compound & symmetry & method & remark & E$_{form}$ [eV atom⁻¹] & measured \\
\hline
cubic Laves phase LaPt$_{2}$ & - & GGA-PBEsol & - & -1.05 & - \\
Ti$_{2}$Si$_{3}$C$_{5}$ & R3m, rhombohedral & GGA-PBEsol & - & -0.12 & - \\
Ga$_{2}$AlSb$_{3}$ & P3m1, trigonal & r²SCAN & - & -0.24 & - \\
GaP$_{3}$O$_{9}$ & Cc, monoclinic & MACE-MPA-0+D3(BJ) (machine-learned potential) & - & -2.30 & - \\
In2AlP3 & P-3m1 & GGA-PBE & - & -0.09 & - \\
Y$_{4}$In$_{4}$AlGaN$_{10}$ & P2/m, monoclinic & WC & doubtful: it includes the strain energy of another functional's geometry & -0.77 & - \\
TiAl$_{3}$O$_{6}$ & R3, rhombohedral & BLYP & doubtful: it includes the strain energy of another functional's geometry & -3.16 & - \\
GeIn$_{2}$Te$_{4}$ & R3m, rhombohedral & rev-vdW-DF2 & - & -0.21 & - \\
AsPV$_{2}$O$_{8}$ & Amm2, orthorhombic & GGA-PBE & - & -1.85 & - \\
FePtNi4 & P3m1 & WC & - & 0.04 & - \\
In3GaTeSe3 & P3m1 & PBE+D4 & doubtful: it includes the strain energy of another functional's geometry & -0.45 & - \\
HfZrGe2O8 & P422 & DFT-LDA & doubtful: it includes the strain energy of another functional's geometry & -2.91 & - \\
ScInN2 & C2/m & PET-OMat-S+D3(BJ) (machine-learned potential) & - & -0.98 & - \\
Al$_{2}$Ga$_{2}$As$_{3}$Sb & Pmm2, orthorhombic & rSCAN & doubtful: it includes the strain energy of another functional's geometry & -0.46 & - \\
Al$_{5}$Cu$_{2}$Ni$_{3}$ & C2/m, monoclinic & SevenNet-0 (machine-learned potential) & - & -0.47 & - \\
InAl$_{3}$Ga$_{2}$As$_{6}$ & P3m1, trigonal & PET-MAD-S 1.6+D3(BJ) (machine-learned potential) & - & -0.48 & - \\
HfO$_{2}$ & P4$_{2}$/nmc, tetragonal & DFT-LDA & - & -3.87 & HfO2 (phase not stated): formation enthalpy = -271.5 kcal/mol, or -3.924 eV/atom (298 K) \\
InGa$_{3}$SbP$_{3}$ & R3m, rhombohedral & PET-OMat-S (machine-learned potential) & - & -0.24 & - \\
VOBr & Pmmn & PBE+D3(BJ) & - & -1.68 & - \\
GaP & R$\bar{3}$m, rhombohedral & r²SCAN & - & -0.36 & GaP (sphalerite, F-43m): formation enthalpy = -24.9 kcal/mol (298 K, from cell with black phosphorus, emf) \\
ZnNi3O4 & Pm-3m & GGA-PBEsol & not the ground state & -0.71 & - \\
La3Ag4Sn4 & Immm & r2SCAN+SOC & doubtful: it includes the strain energy of another functional's geometry & -0.64 & - \\
NiFe & P$\bar{6}$m2, hexagonal & GGA-PBEsol & - & 0.02 & - \\
NaLiO & Pnma & GGA-PBEsol & - & -1.52 & - \\
LaCuOS & P4/nmm, tetragonal & GGA-PBE & - & -2.04 & - \\
HfZrTiN$_{3}$ & Imm2, orthorhombic & r²SCAN & doubtful: it includes the strain energy of another functional's geometry & -1.89 & - \\
zinc-blende AlP & F-43m & GGA-PBEsol & doubtful: it includes the strain energy of another functional's geometry & -0.57 & formation enthalpy = -164.5 kJ/mol, or -0.8525 eV/atom (298 K, relative to white phosphorus) \\
CaMg3O4 & Pm-3m & MACE-MPA-0 (machine-learned potential) & - & -2.77 & - \\
Co$_{3}$Pt$_{2}$Cu$_{3}$ & P$\bar{4}$m2, tetragonal & optB88-vdW & doubtful: it includes the strain energy of another functional's geometry & 0.02 & - \\
W2MoGeSi5 & Cm & PET-MAD-S 1.6 (machine-learned potential) & - & -0.28 & - \\
SrLaSn$_{8}$ & Amm2, orthorhombic & r²SCAN & doubtful: it includes the strain energy of another functional's geometry & -0.35 & - \\
K$_{3}$BrI$_{2}$ & P$\bar{3}$m1, trigonal & PET-OMat-S (machine-learned potential) & - & -1.68 & - \\